Simulation summary

formula, symmetry, case, method, result
alpha-MoSi2(001) surface, -, 11.7 Å film, LDA, density of states N(E) averaged over approximately EF ± 0.2 eV 0.347 states/eV per atom
Zr2CAl MAX phase, P63/mmc, "(10-10) surface, 11.4 Å film", PBEsol, density of states N(E) averaged over approximately EF ± 0.2 eV 0.616 states/eV per atom
W, -, "(110) film, about 11 Å thick, with Ag for the outermost W", WC, density of states N(E) averaged over approximately EF ± 0.2 eV 0.668 states/eV per atom
RhCo intermetallic, P6_3/mmc, "(10-10) face, 4.5 Å film", PBEsol, density of states N(E) averaged over approximately EF ± 0.2 eV 1.405 states/eV per atom; spin polarization P close to the Fermi level -33.47 %; maximum spin magnetic moment on a single atom 1.911 μ_B
RuAl intermetallic, -, "thin film exposing the (110) face, about 11 Å thick", PBEsol, density of states N(E) averaged over approximately EF ± 0.2 eV 0.994 states/eV per atom
Sc2BC2, -, "(110) film, about 9 Å thick, with Li for the outermost Sc", PBE, density of states N(E) averaged over approximately EF ± 0.2 eV 0.372 states/eV per atom
WGeSi, -, "(100) film, about 8 Å thick, with Sn for the outermost Ge", PBE, density of states N(E) averaged over approximately EF ± 0.2 eV 0.546 states/eV per atom
CoFe, Cmmm, "(010) surface, 11.9 Å film", PBEsol, density of states N(E) averaged over approximately EF ± 0.2 eV 0.970 states/eV per atom; spin polarization P close to the Fermi level -64.93 %; maximum spin magnetic moment on a single atom 2.779 μ_B